DFT results

At the PBE0-D3(BJ) on r²SCAN+rVV10 geometries level, one He atom in Si36O75H6 model of amorphous SiO2 with a 1:6 OH-to-Si ratio (at one supercell's bottleneck, with a closest He–O contact of 2.55 Å and its centre 2.49 Å from the nearest atom of the empty host) (remark: not checked against measurements; the glass is a bond-switching model) shows a barrier to permeation (highest point of the easiest path through the glass, relative to the free gas) of 0.05 eV and a barrier to diffusion (highest point of the easiest path through the glass, relative to the lowest site) of 0.11 eV.

According to RPBE on rescaled r²SCAN geometries, a freestanding 0.66-nm-thick (111)-oriented thin film of Rh (Fm-3m) (3 atomic layers thick, top surface covered by an ordered hydrogen overlayer at 8 atoms nm⁻², T = 300 K, current ∥ [10-1]) (remark: not checked against measurements; functionals differ widely on its moments) has a ballistic conductance per width of 15.1 G₀/nm, a ballistic conductance per cross-sectional area of 1.75 ×10¹⁵ S/m², a ratio to the bulk's ballistic conductance per area of 0.773, a ratio to the bulk's conductivity (at the same constant relaxation time) of 0.469 and a ratio to the clean film's ballistic conductance (along the same crystal direction) of 0.860.

According to r²SCAN on r²SCAN+rVV10 geometries, a C atom (bonded to H and 2 C, and to Ir of the surface; one of 4 alike) of intact adsorbed aniline on Ir(111)-(2×2) with 0.25 ML of O in fcc sites (adsorbed at an areal density of 0.98/nm²) (remark: a bond of the surface opens) has a Bader charge of C (ground state) of -0.01 e, a Bader charge of C (with the core hole, counting its charge) of -1.10 e, an adsorbate's gain of Bader electrons with the core hole (which overstates the charge transfer) of 0.86 and a range of the initial-state C 1s shifts over the like atoms (highest less lowest) of 0.56 eV.

At the CCSD(T)//PBE0-D3(BJ) level, the gas-phase reaction BH(NMe2)2 → B(NMe2)2 + H (remark: not checked against measurements) shows a bond dissociation enthalpy at 298 K of 442.7 kJ/mol.

At the RPBE on rescaled PBEsol geometries level, the W impurity on the (111) surface of Cu (Fm-3m) (unreconstructed vicinal (332) surface, close-packed B-type steps (triangular microfacet), terrace width 11.7 Å, one W per 7.6 Å of step length, relative to W substituting for a surface Cu atom at the terrace center) (remark: not checked against measurements) shows a site energy (in place of a step-edge Cu atom) of 0.62 eV, a site energy (in place of a top-layer Cu atom at the step's foot) of -0.55 eV, a site energy (attached to the step as an adatom, with the extra Cu atom at the bulk's energy) of 1.43 eV and a site energy (as an adatom on the terrace, with the extra Cu atom at the bulk's energy) of 2.34 eV.

At the r²SCAN ΔSCF on r²SCAN+rVV10 geometries level, an O atom (in C6H15O3Si; bonded to C and Si) of the adsorbed product of the step O-H* + Si(OEt)4 → O-Si(OEt)3* + EtOH on amorphous InGaZnO4 with 6.9 OH groups/nm² (adsorbed at an areal density of 0.86/nm²) (remark: not checked against measurements; one small patch, and a learned potential made the glass; the surface is metastable, as it has a lower form; the product may have lower forms) shows a core-level O 1s binding-energy shift (relative to O bonded to C and Si in gaseous Si(OEt)4) of -0.73 eV, an initial-state part of the O 1s shift (relative to O bonded to C and Si in gaseous Si(OEt)4) of 0.09 eV and a final-state (screening) part of the O 1s shift (relative to O bonded to C and Si in gaseous Si(OEt)4) of -0.82 eV.

At the r²SCAN with HSE06 band edges level, an As interstitial defect (As_{i}) in rhombohedral BaTiO3 (optimal growth conditions for doping, As at 0 eV on a chemical-potential scale where the pure element is 0) (remark: a lower state may be missing; not checked against measurements) shows a formation energy with Fermi level in mid gap of 4.11 eV.

According to r²SCAN+rVV10, the reaction [CH3O3S]* + Hf(NMe2)4 → NMe2* + [CH3O3S]Hf(NMe2)3* (Hf(NMe2)4 = tetrakis(dimethylamido)hafnium) at a full inhibitor layer of methanesulfonic acid (bound by MeSO3H → CH3SO3* + ½ H2; 5.7 per nm²), less one molecule per cell, on bare Ru(0001) (1.57 nm² cell) (remark: not checked against measurements; a chelated product may be lower) has a reaction energy (from the separated reactants to the adsorbed products) of -1.01 eV.

At the optB88-vdW//rev-vdW-DF2 level, the reaction Ti(N(CH3)2)2Cl2* + H* → Ti(N(CH3)2)Cl2* + HN(CH3)2* on Al-terminated Al3Ti(110) (remark: the same calculation in rev-vdW-DF2 missed its lab check) shows an activation barrier from the separately adsorbed reactants of 1.33 eV.

According to PBEsol on rescaled r²SCAN geometries, a free-standing 0.59 nm diameter [001] nanowire of IrSi (Pnma) (12 atoms per repeat, as Ir6Si6, 300 K, current along the wire) (remark: not checked against measurements; partly reconstructed from the ideal cut; its moments gain little, and may vanish with more k-points) has a ballistic conductance of 2.37 G₀, a ballistic conductance per cross-sectional area of 0.684 ×10¹⁵ S/m², a ratio to the bulk's ballistic conductance per area of 2.07, a ratio to the bulk's conductivity (at the same constant relaxation time) of 3.09 and a share of the ballistic conductance in the majority spin channel of 58 %.

At the r²SCAN+rVV10 level, one CO2 molecule in carbon-doped oxide (SiCOH) with two CH3 for every three Si (amorphous Si27C18O45H54 model) (at one supercell's bottleneck, with a closest O–H contact of 2.29 Å and its centre 1.99 Å from the nearest atom of the empty host) (remark: not checked against measurements; the glass is a bond-switching model; one of the path's saddles is unconfirmed, so the barrier may be too low; a lower path may be missing) shows a barrier to permeation (highest point of the easiest path through the glass, relative to the free gas) of -0.03 eV, a barrier to diffusion (highest point of the easiest path through the glass, relative to the lowest site) of 0.38 eV and a zero-point correction to the barrier to permeation of 0.03 eV.

At the r²SCAN + spin-orbit coupling + Boltzmann transport with a constant mean free path level, Sc2Pt3Si2 (Pbam) (r2SCAN structure, axes c < a < b) (remark: not checked against measurements) shows a transverse orbital magnetoresistance Δρ/ρ (averaged over three axes, with field times mean free path at 100 T nm) of 1.6 %, a transverse orbital magnetoresistance Δρ/ρ (averaged over three axes, with field times mean free path at 1000 T nm) of 46 %, a longitudinal orbital magnetoresistance Δρ/ρ (averaged over three axes, with field times mean free path at 100 T nm) of 0.16 % and a longitudinal orbital magnetoresistance Δρ/ρ (averaged over three axes, with field times mean free path at 1000 T nm) of 3.8 %.

According to RPBE//rev-vdW-DF2, MoCl4* → MoCl3* + Cl* on Mo(110) precovered with 23.2 B/nm² (slab cell with a surface area of 1.12 nm²) (remark: the barrier may be too low, as DFT didn't follow the whole path) has an energy of the transition state relative to the gas-phase reactant of -1.29 eV and an energy of the transition state less that on the clean surface, both relative to the gas of 2.15 eV.

According to r²SCAN on HSE06 geometries, Ni on Si's site in diamond cubic Si (Fd-3m) (charge -2, spin 1, about C3v symmetry, nucleus: Ni with 4 Si at 2.25 to 2.26 Å, part of the defect and with the most spin) (remark: not checked against measurements) has a quadrupole coupling eQVzz/h of ⁶¹Ni of -33.7 MHz.

According to r²SCAN+rVV10, polar orthorhombic (Pca21) Hf0.5Zr0.5O2 with Y on 6.25% of the cation sites and Ta on 6.25% of the cation sites ((001) film at +2% biaxial strain, one quasi-random Hf14Zr14Y2Ta2O64 cell) (remark: not checked against measurements) has a lattice constant a of 5.361 Å, a lattice constant b of 5.151 Å and a lattice constant c of 5.017 Å.

According to DFT (r2SCAN), Ta (Im-3m) (under uniaxial strain perpendicular to (110), in-plane lattice parameters fixed) has a true tensile stress (at 1.2% tensile strain) of 3.45 GPa, a true tensile stress (at 3% tensile strain) of 8.32 GPa and a true tensile stress (at 6% tensile strain) of 15.1 GPa.